Relaxed structures from a DFT study of In on Ga's site next to Li on Ga's site in Ga2O3 (C2/m); on the Ga site with 6 O at 1.94 to 2.07 Å

They can include metastable forms, forms that only their symmetry keeps from distorting, and reference structures, such as a clean host or a free molecule. Many lattices were held, and may come from another functional. Learned potentials proposed many of the starting structures, and made any amorphous part.

A supercell with the defect (66 Ga, 1 In, 1 Li and 102 O atoms, charge -2), relaxed in r2SCAN:
170
Lattice="-3.3507 -4.5598 -11.2842 -1.3888 -12.1593 5.641 -10.8679 6.0797 -5.6454" pbc="T T T"
Ga -13.511 1.515 -15.257
O -13.019 -4.564 -13.501
O -13.038 -1.513 -13.495
O -13.02 1.523 -13.488
Ga -10.181 -3.069 -12.97
Ga -10.194 -0.028 -12.96
O -9.175 -4.582 -12.682
O -9.192 -1.546 -12.669
Ga -13.401 -6.076 -12.337
Ga -13.389 -3.041 -12.34
Ga -13.412 0.006 -12.322
O -11.505 -6.092 -11.66
O -11.513 -3.046 -11.661
O -5.379 -4.557 -11.644
O -11.521 -0.007 -11.645
O -13.566 -7.603 -10.933
O -7.431 -6.076 -10.945
O -13.564 -4.57 -10.941
O -7.447 -3.051 -10.929
O -13.573 -1.532 -10.943
Ga -11.696 -10.659 -10.27
Ga -11.678 -7.61 -10.254
Ga -11.687 -4.557 -10.26
Ga -5.553 -6.081 -10.22
Ga -5.539 -3.041 -10.239
Ga -11.7 -1.514 -10.25
Ga -11.694 1.527 -10.238
O -9.791 -4.541 -9.971
O -9.771 -7.596 -9.883
O -3.639 -6.081 -9.915
O -9.795 -1.509 -9.936
O -9.795 1.521 -9.905
Ga -8.801 -9.15 -9.664
Ga -8.786 -6.05 -9.667
Ga -8.797 -3.027 -9.633
Ga -8.792 0.004 -9.63
O -12.055 -12.178 -9.091
O -12.067 -9.145 -9.112
O -5.894 -7.601 -9.064
O -12.059 -6.073 -9.113
O -5.869 -4.549 -9.089
O -12.052 -3.035 -9.099
O -5.896 -1.524 -9.083
O -12.062 0.006 -9.09
O -12.031 3.056 -9.081
O -8.288 -9.272 -7.924
O -8.222 -5.927 -7.948
O -8.355 -2.989 -7.87
O -8.328 0.013 -7.857
O -8.325 -12.204 -7.849
Ga -5.433 -13.675 -7.302
Ga -5.45 -10.637 -7.296
Ga -11.622 -9.16 -7.335
Ga -5.395 -7.611 -7.278
Ga -11.607 -6.053 -7.33
Ga -5.46 -4.543 -7.288
Ga -11.574 -3.026 -7.322
Ga -5.439 -1.516 -7.303
Ga -11.602 0.01 -7.314
Ga -11.577 3.044 -7.304
O -10.697 -7.613 -7.085
O -10.587 -4.546 -7.066
O -4.441 -12.155 -7.014
O -10.598 -10.664 -7.03
O -4.399 -9.148 -7.046
O -4.431 -6.06 -7.043
O -4.42 -3.026 -7.036
O -10.597 -1.498 -7.03
O -10.597 1.518 -7.013
O -10.579 4.558 -7.012
Ga -8.67 -13.704 -6.68
Ga -8.67 -10.686 -6.681
In -8.63 -7.575 -6.684
Ga -8.638 -4.521 -6.665
Ga -2.537 -3.04 -6.673
Ga -8.674 -1.505 -6.69
Ga -8.683 1.513 -6.682
O -6.79 -4.393 -6.061
O -6.769 -13.698 -5.997
O -6.77 -10.708 -5.997
O -12.91 -9.127 -5.988
O -6.662 -7.764 -5.989
O -12.904 -6.065 -5.986
O -6.777 -1.467 -6.017
O -6.773 1.525 -6.011
O -8.843 -12.203 -5.287
O -8.843 -9.264 -5.261
O -8.894 -5.949 -5.338
O -2.7 -4.548 -5.287
O -8.863 -2.968 -5.311
O -2.689 -1.512 -5.28
O -8.845 0.02 -5.296
O -8.841 3.031 -5.285
Ga -6.926 -12.162 -4.601
Ga -6.924 -9.086 -4.562
Ga -13.039 -7.588 -4.599
Ga -6.946 -3.101 -4.595
Ga -6.933 -0.012 -4.622
Ga -6.947 3.033 -4.616
Li -6.969 -6.068 -4.504
O -5.015 -15.198 -4.266
O -5.008 -12.172 -4.259
O -11.127 -7.586 -4.274
O -5.022 -3.038 -4.262
O -11.17 -1.517 -4.265
O -5.021 -0.002 -4.273
O -11.167 1.52 -4.272
O -5.004 -9.141 -4.231
O -5.017 -6.082 -4.234
O -11.167 -4.547 -4.243
Ga -4.014 -13.686 -3.964
Ga -4.013 -10.651 -3.967
Ga -10.158 -9.126 -3.969
Ga -4.061 -7.577 -3.979
Ga -10.103 -6.052 -3.99
Ga -4.063 -4.588 -3.98
Ga -10.152 -3.036 -3.985
Ga -4.03 -1.527 -3.98
Ga -10.171 -0.001 -3.982
Ga -10.168 3.037 -3.979
O -7.289 -1.511 -3.464
O -7.3 1.509 -3.457
O -7.272 -10.672 -3.437
O -7.452 -7.715 -3.395
O -7.428 -4.449 -3.393
O -3.531 -13.68 -2.193
O -3.536 -10.651 -2.191
O -9.748 -9.138 -2.187
O -3.542 -7.61 -2.196
O -9.724 -6.078 -2.193
O -3.538 -4.552 -2.202
O -9.729 -3.025 -2.2
O -3.543 -1.523 -2.209
O -3.561 1.506 -2.204
Ga -6.815 -10.631 -1.669
Ga -6.845 -7.605 -1.714
Ga -6.839 -4.561 -1.711
Ga -6.826 -1.547 -1.696
O -5.817 -12.157 -1.373
O -5.844 -6.085 -1.367
O -11.961 -4.556 -1.364
O -5.82 -9.117 -1.347
O -5.819 -3.047 -1.343
Ga -10.055 -7.603 -1.057
Ga -3.938 -6.082 -1.065
Ga -10.044 -4.556 -1.056
Ga -3.915 -3.046 -1.054
Ga -3.918 -12.161 -1.031
Ga -3.92 -9.118 -1.044
Ga -3.914 -0.012 -1.049
O -8.17 -7.612 -0.362
O -8.159 -4.563 -0.358
O -2.031 -9.115 -0.35
O -2.049 -6.076 -0.349
O -2.034 -3.036 -0.344
O -10.231 -6.091 0.349
O -4.092 -4.56 0.348
O -4.084 -10.633 0.365
O -4.094 -7.599 0.367
Ga -2.206 -7.598 1.046
Ga -2.189 -10.631 1.053
Ga -2.213 -4.561 1.058
O -6.449 -6.108 1.346
O -6.432 -9.133 1.38
Ga -5.422 -10.643 1.663
Ga -5.438 -7.611 1.661
O -2.556 -12.156 2.207
O -2.57 -9.115 2.212
O -2.55 -6.085 2.207
Ga -2.08 -12.156 3.978
